Compound  Space group  System  Method  Remark  Result  experiment
Mn8SeTe7  P3m1  on the lattice of Zn8SeTe7  r²SCAN+rVV10  -  magnetization M 2.49 μ_B/atom  -
Hg2Zn2SeTe3  #115  -  DFT (PBEsol)  without LO-TO splitting  highest Γ-point phonon frequency 187 cm^-1  -
Mg2NiCu  P4/mmm  -  DFT (r2SCAN)  -  (ρλ)_ab 8.076 10⁻¹⁶ Ω m²; ρλ product along [001] 8.867 10⁻¹⁶ Ω m²  -
W2GaC  #194  at 4.5 GPa  revTPSS  -  density of electronic states g(E) within roughly 0.2 eV on either side of the Fermi level 0.545 states/eV per atom  -
Ti2TaNbN4  #156  -  SevenNet-l3i5 (machine-learned potential)  -  G_H 36.22 GPa; VRH Young's modulus 102.7 GPa; C11 248.1 GPa; C12 160.4 GPa; C13 198.4 GPa; C33 260.0 GPa  -
Na2GeN2  #139  -0.75% (100) biaxial strain  CHGNet 0.3.0 (machine-learned potential)  without LO-TO splitting  highest Γ-point phonon frequency 860 cm^-1  -
LaPtP  #109  -  r²SCAN+SOC  -  formation enthalpy -1.54 eV per atom  -
Nb5Mo3  P4/mmm  +2% biaxial strain in the (100) plane, other dimensions held  DFT (r2SCAN)  without LO-TO splitting  highest Γ-point phonon frequency 232 cm^-1  -
MgZn2In2Se6  #1  -  PBEsol+D3  -  CBM effective mass 0.10 m_e  -
Hg4SSe3  #8  -  Stillinger-Weber (force field)  -  G_H 20.00 GPa; VRH Young's modulus 53.55 GPa; ν (Hill average) 0.339; longitudinal wave velocity of the polycrystalline aggregate 3.176 km/s; transverse sound velocity v_t of the polycrystalline aggregate 1.568 km/s; θ_D from elastic constants 174.0 K  -
NiPt5Fe2  #139  -1.2% (001) biaxial strain  r²SCAN+rVV10  -  density of electronic states g(E) within roughly 0.2 eV on either side of the Fermi level 0.650 states/eV per atom; electron spin polarization in an energy window around E_F -38.22 %; maximum local spin moment 3.508 μ_B; ΔE vs. the undeformed cell 4.190 meV per atom; average of the two in-plane principal stresses (tension taken as positive) -4.070 GPa  -
TaZr2TiN4  #25  -  r²SCAN+SOC  -  density of electronic states g(E) within roughly 0.2 eV on either side of the Fermi level 0.363 states/eV per atom  -
Na2BrCl  P4/nmm  2 + 2 superlattice  DFT (r2SCAN)  -  crystallographic density D_x 2.791 g cm⁻³; mean nearest-neighbour distance 2.802 Å; lattice parameter along the a axis 4.087 Å; unit cell dimension c 11.49 Å; average bond length from Br to its 6 closest atoms 2.915 Å; average bond length from Cl to its 6 closest atoms 2.855 Å  -
stannite-type Cu2CdSiTe4  -  -  r²SCANh  -  computed band gap 1.32 eV  -
Sr2CoZnO2Se2  #156  -0.5% [11-20] uniaxial strain  DFT (PBEsol)  not the ground state  lowest Γ-point phonon frequency excluding acoustic modes (imaginary reported as negative) 57.40 cm^-1  -
Ba2SeTe  #160  -  PET-OMat-S (machine-learned potential)  -  volume per atom 40.9 Å3/atom  -
AlGeP  #8  -  DFT (PBEsol)  -  volume per atom 21.3 Å3/atom  -
zircon-type calcium chromate  -  -  mBEEF  doubtful: it includes the strain energy of another functional's geometry  formation enthalpy -2.50 eV per atom  formation enthalpy = -337.1 kcal/mol
AlB4N5  #44  +2% (001) biaxial strain  hybrid DFT (HSE06)  -  computed band gap 4.51 eV  -
Na2AgAuF8  #69  -  DFT-LDA  -  volume per atom 12.4 Å3/atom  -
Y2Pt2Ag  Immm  -  DFT (PBEsol)  -  lowest Γ-point phonon frequency excluding acoustic modes (imaginary reported as negative) 65.00 cm^-1; λ_e-ph 0.273; mean free path of electrons at 300 K 8.200 nm  -
ZrGe  Cmcm  -3% biaxial strain in the (001) plane  DFT (r2SCAN)  -  d_max from Zr to its first coordination shell 2.916 Å; strain component in the direction normal to (001) 2.904 %  -
CdHg3SeTe3  #160  -  Stillinger-Weber (force field)  -  C44 15.38 GPa; ν (Hill average) 0.333; longitudinal wave velocity of the polycrystalline aggregate 2.975 km/s; transverse sound velocity v_t of the polycrystalline aggregate 1.490 km/s; θ_D from elastic constants 156.3 K  -
K2GeH6  #225  -  DFT (PBEsol)  -  hole effective mass (harmonic mean over directions) 0.788 m_e; G_H 11.57 GPa; VRH Young's modulus 28.98 GPa; C11 32.84 GPa; C12 12.87 GPa  -